Simulation summary

MoTa$_2$Si [P4$_2$/n] / r2SCAN / mean atomic volume: 16.3 Å³/atom
Mg35Se [Pm] / r2SCAN / mean atomic volume: 22.6 Å³/atom
HfY$_8$N$_8$F$_2$ [C2/m] / r2SCAN+rVV10 / mean atomic volume: 14.0 Å³/atom
corundum diiridium trioxide, ISPIN = 1 / HSE06 / mean atomic volume: 10.8 Å³/atom
Ga$_2$W$_3$Si$_4$ [I4/mmm] / r2SCAN+rVV10 / mean atomic volume: 13.9 Å³/atom
Ta$_2$La$_9$PoO$_{21}$ [P1] / r2SCANh / mean atomic volume: 15.4 Å³/atom
Al$_2$ScN$_3$ [Immm] / r2SCAN / mean atomic volume: 9.4 Å³/atom
HgSO$_3$F$_2$ [P2$_1$/c] / HSE06+D3 / mean atomic volume: 13.3 Å³/atom
Nb$_2$TaN$_3$ [P6$_3$/mmc] / r2SCAN / mean atomic volume: 10.8 Å³/atom
CmHf6TaO16 [P1] / r2SCAN / mean atomic volume: 12.0 Å³/atom
GaScO$_3$ [P6$_3$/mmc] / r2SCAN / mean atomic volume: 11.0 Å³/atom
dizirconium carbide [R-3m] / r2SCAN+rVV10 / mean atomic volume: 17.2 Å³/atom
Nb$_3$HC$_2$O [P-3m1] / r2SCAN / mean atomic volume: 10.9 Å³/atom
CaBaSi [Pnma] / r2SCAN+rVV10 / mean atomic volume: 32.6 Å³/atom
Fe16Co32Si15 [Im-3m] / r2SCAN / mean atomic volume: 11.0 Å³/atom
ZnLa$_2$BaTe$_5$ [I4/mcm] / r2SCAN+rVV10 / mean atomic volume: 32.9 Å³/atom
TlGaO$_4$H$_2$ [Cm] / r2SCAN+rVV10 / mean atomic volume: 10.4 Å³/atom
GaTaMn$_2$ [Fm-3m] / r2SCAN / mean atomic volume: 14.6 Å³/atom
Cu$_4$Ti$_5$ [I4/mmm] / r2SCAN / mean atomic volume: 14.4 Å³/atom
AlZrTe2 [P-3m1] / r2SCAN / mean atomic volume: 27.0 Å³/atom
CdPbBr$_4$ [P2$_1$2$_1$2$_1$] / r2SCAN+rVV10 / mean atomic volume: 31.9 Å³/atom
Hf3Tl2GaB3 [P321] / PBEsol / mean atomic volume: 15.9 Å³/atom
K2W3S4 [Pm-3m] / r2SCAN / mean atomic volume: 22.1 Å³/atom
PuCl5 [C2/c] / r2SCAN+rVV10 / mean atomic volume: 28.4 Å³/atom